First-principles data

1. BaFe2Al9 in P6/mmm, neutral Al on the Fe site, 24-atom cell, μ_i = μ_i(pure element): r2SCAN-L (remark: doubtful: it includes the strain energy of another functional's geometry) formation energy 1.98 eV